DFT (r2SCAN) predicts that perovskite rubidium copper trifluoride in I4/mcm, No. 140 has a ρ of 4.81 g/cm^3, an energy relative to competing phases of -47 meV per atom and a cohesive energy (E_coh) of 3.84 eV atom⁻¹.

DFT (r2SCAN) predicts that Pt5SbTe3Se in R3m has a V/N of 23 Å³/atom.